| Crystal | Space group | Theory | Result |
|---|---|---|---|
| tetragonal Pr2FeAl4Si2 | I4/mmm | DFT (r2SCAN) | volume 19.5 Å³ per atom |
| singly negative NV centre in zinc-blende SiC with a lattice strain of (+2, +2, +2)% and a nuclear spin bath of 2.7% ¹³C and 2% ²⁹Si | - | r2SCAN hyperfine tensors in a cluster-correlation expansion | Ramsey time T2* 0.647 µs; Hahn-echo time T2 1.45 ms |